With HSE06+D3(BJ), we obtain for Se2Ta (P-6m2) a theoretical Eg of 0.00 eV. Experiment gives Se2Ta (phase not stated) a band gap of 0 eV (a metal, no gap). Calculations on C2N2Se2Sn (P-1) with HISS yield a theoretical lowest direct band-gap energy E_dir of 3.184 eV. With LDA, we obtain for GeMgN2 (I-42d) a single-crystal elastic constant C33 of 192.0 GPa, a single-crystal elastic constant C44 of 140.4 GPa, an ω_max(Γ) of the simulation cell of 768.8 cm⁻¹, a ν_VRH of 0.289, an aggregate compressional wave velocity VP of 7.864 km/s and a polycrystalline transverse sound velocity of 4.284 km/s. With r2SCAN, we obtain for AgHg2GaTe4 (I-42m) an ω_max(Γ) of the simulation cell of 191.8 cm⁻¹. With PBEsol, we obtain for BeMgP4Si2 (I-4) (remark: without LO-TO splitting) a maximum zone-center phonon frequency (no LO-TO splitting) of 524 cm⁻¹. With vdW-DF3-opt1, we obtain for H4PtSr2 (I4/mmm) a Debye temperature (elastic) of 283.1 K. Calculations on GaAlB2N4 (Pm) (+1.5% biaxial strain in the (010) plane) with PBEsol yield a strain energy Es of 7.523 meV atom⁻¹ and a mean in-plane stress σ∥ (positive = tensile) of 9.714 GPa. With sX-LDA, we obtain for HfNZr3 (Pm-3m) a theoretical Eg of 0.00 eV.